r2SCAN predicts that orthorhombic Ba<sub>2</sub>Pt<sub>2</sub>Zn in #71 has a ⟨ε<sub>2</sub>^inter⟩ (800–2500 nm) of 19.
r2SCAN predicts that rhombohedral NiPd<sub>2</sub>Pt<sub>2</sub> in #166 has a d<sub>NN</sub>(Ni–Pt) of 2.60 Å and a shortest Pd–Pd distance of 2.74 Å.
r2SCAN gives tetragonal HfMo<sub>2</sub> in #139 an unscreened free-carrier plasma energy ħω_p of 6.11 eV, a minimum unscreened plasma energy over polarizations of 4.14 eV, a lowest plasmon energy ħω_pl of 10.56 eV, a fraction of incident sunlight absorbed by an opaque specimen of 38 %, a VLT (10 nm film) of 12 % and a spectral width of the indefinite-permittivity range of 0.00 eV.
r2SCAN predicts that Cs2RuCl2F4 in Fmmm has a m<sub>e</sub>* (DOS) of 19 m₀, an electron effective density of states (Nc) at 300 K of 2e+21 cm^-3, an energy distance to the next-lowest conduction band with the same spin orientation of 0.27 eV, an effective mass (holes) of 8.4 m₀, a m*<sub>DOS</sub>,h of 7.1 m₀ and an effective density of states for holes at T = 300 K of 4.7e+20 cm^-3.
r2SCAN predicts that BaPt6Ga4 in P-6m2 has a bulk elastic modulus of 156 GPa.
r2SCAN+rVV10 predicts that orthorhombic Cs<sub>2</sub>Li<sub>3</sub>GaSe<sub>4</sub> in #72 has a splitting of the top two valence bands of 0.01 eV.
r2SCAN+rVV10 gives orthorhombic K<sub>3</sub>CrS<sub>4</sub> in #42 a d<sub>NN</sub>(Cr–S) of 2.12 Å and a d<sub>NN</sub>(K–S) of 3.06 Å.
r2SCAN predicts that Hf3TaV8 in P3m1 has a theoretical density of 9.73 g/cc.
r2SCAN predicts that β-Rb<sub>2</sub>CO<sub>3</sub> has a Rb 4p orbital occupancy per atom of 6.0, a mean energy of the filled rubidium 4p states measured from the valence band edge of -9.83 eV, a C 2p orbital occupancy per atom of 1.4, a mean energy of the filled carbon 2p states measured from the valence band edge of -5.64 eV, an O 2p orbital occupancy per atom of 4.9 and a mean energy of the filled oxygen 2p states measured from the valence band edge of -2.82 eV.
r2SCAN gives hexagonal La<sub>2</sub>PtAl<sub>3</sub> in #194 a ⟨ε<sub>2</sub>^inter⟩ (800–2500 nm) of 37.
r2SCAN+U+rVV10 shifted to the HSE06 gap gives triclinic PbFeBrCl<sub>4</sub> in #2 a real part of the refractive index at 589 nm with the electric field 42° off the b axis of 2.03, a refractive index at 19° from [001] at a wavelength of 589 nm of 2.13 and a principal refractive index at 589 nm (38° from a) of 2.19.
r2SCAN+U gives cubic Cs<sub>2</sub>CrF<sub>6</sub> in #225 a m<sub>e</sub>* (DOS) of 19 m₀, an electron effective density of states (Nc) at 300 K of 2.1e+21 cm^-3, an energy distance to the next-lowest conduction band with the same spin orientation of 2.83 eV, an absolute energy difference between the majority- and minority-spin conduction band edges of 1.49 eV, an effective mass (holes) of 26 m₀ and a m*<sub>DOS</sub>,h of 15 m₀.
r2SCAN gives tetragonal Ba<sub>2</sub>Au<sub>4</sub>In<sub>3</sub>Ge in #115 a reflectance at a wavelength of 450 nm of 58 %, a reflectance at a wavelength of 550 nm of 64 %, a reflectance at a wavelength of 633 nm of 68 % and a reflectance at a wavelength of 650 nm of 68 %.
r2SCAN+U predicts that orthorhombic Cr<sub>2</sub>SiO<sub>4</sub> in #70 has a ratio of bulk to shear moduli (K/G) of 1.74, a longitudinal wave velocity of 6.99 km/s, a shear wave velocity of 3.99 km/s, an average sound velocity of 4.43 km/s, a characteristic Debye temperature Θ of 593 K and a κ<sub>L</sub>,min of 1.7 W m-1 K-1.
r2SCAN+rVV10 predicts that LaYTe2 in R3m has an ε<sub>2</sub> at 0.5 eV excluding the intraband (Drude) term of 41, an ε<sub>2</sub> at 0.75 eV excluding the intraband (Drude) term of 57, an ε<sub>2</sub> at 1 eV excluding the intraband (Drude) term of 34, an ε<sub>2</sub> at 1.25 eV excluding the intraband (Drude) term of 17, an ε<sub>2</sub> at 1.5 eV excluding the intraband (Drude) term of 6.9 and an ε<sub>2</sub> at 2 eV excluding the intraband (Drude) term of 3.9.
r2SCAN predicts that Ba5MnN5 in C2/m has a second-order elastic constant C<sub>46</sub> of -0.9 GPa.
r2SCAN gives SrAgAu2Zn in I-4m2 an average Bader volume per Sr atom of 19.0 Å3, an average Bader volume per Ag atom of 20.8 Å3, an average Bader volume per Au atom of 27.2 Å3 and an average Bader volume per Zn atom of 16.5 Å3.
r2SCAN gives rhombohedral Sc<sub>2</sub>GeTe in #160 a Drude plasma frequency of 1.86 eV, a square root of the mean-square Fermi velocity of 4.55 ×10⁵ m/s, a ρ<sub>0λ</sub> product of 69.0 ×10⁻¹⁶ Ω m², an ω<sub>p</sub>,min of 1.60 eV, an ω<sub>p</sub>,max of 2.31 eV and a ρλ product along the best axis of 53.0 ×10⁻¹⁶ Ω m².
r2SCAN gives Ca5MgCu in P4/mmm a mean net atomic charge of Ca from Bader analysis of 1.09 e, a mean net atomic charge of Mg from Bader analysis of -2.45 e and a mean net atomic charge of Cu from Bader analysis of -2.99 e.
r2SCAN+rVV10 gives Fr2NaBi in P63/mmc a m<sub>e</sub>* in the ab plane of 0.090 m₀ and an electron effective mass along [001] of 0.13 m₀.
r2SCAN gives Y3Zn11 in Immm a second-order elastic constant C<sub>11</sub> of 164 GPa, a second-order elastic constant C<sub>12</sub> of 76.9 GPa, a second-order elastic constant C<sub>13</sub> of 24.8 GPa, a second-order elastic constant C<sub>22</sub> of 99.4 GPa, a second-order elastic constant C<sub>23</sub> of 71.7 GPa and a second-order elastic constant C<sub>33</sub> of 154 GPa.
r2SCAN predicts that tetragonal Y<sub>2</sub>Pt<sub>4</sub>GeSi<sub>3</sub> in #115 has a dip position in the reflection spectrum of 480 nm and a reflectance at the dip of 35 %.
r2SCAN gives monoclinic Ba<sub>2</sub>Ag<sub>2</sub>Al in #15 a shear modulus G of 12.3 GPa, an elastic modulus of 32.4 GPa, a Poisson's ratio (μ) of 0.32, a theoretical density of 5.65 g/cc, a bulk modulus under hydrostatic loading of 28.5 GPa and a universal elastic anisotropy (A<sub>U</sub>) of 0.59.
r2SCAN+rVV10 predicts that monoclinic C<sub>10</sub>H<sub>16</sub>Br<sub>4</sub>Se in #15 has a splitting of the top two valence bands of 0.00 eV.